DFT results

formula & case & theory & remark & I_IR per cell (E ⊥ surface) [km/mol] \\
\hline
hydroxylated α-quartz SiO2(0001) with 9.7 geminal Si–OH per nm² & band of the antisymmetric C-H stretch of CH3 bonded to Si (6 modes per cell) at the reacting site after the step O-H* + SiMe3(NMe2) → O-SiMe3* + HNMe2, 1.4 nm² cell & PBEsol & not checked against measurements; the product may have lower forms & 6.1 \\
HfO2(-111) (monoclinic, hydroxylated, terminal OH 2.3/nm², bridging OH 2.3/nm²) & band of the bend of OH bonded to Hf (one mode per cell) at the reacting site before the step O-H* + GaEt3 → O-GaEt2* + C2H6, 1.3 nm² cell & PBEsol & not checked against measurements & 18 \\